When a C vacancy near the interface of SiO2 on the (1-100) face of 4H-SiC (0.2 Å deep in the 4H-SiC at interface 2, bonded to 1 O atoms and 3 Si atoms) is calculated with TASK (remark: one site in one model; shallow levels aren't counted; the defect moves or rebonds away from this site; includes a wider rearrangement of the stack), the q (stable for all E_F in the 4H-SiC gap) is 0.00 e.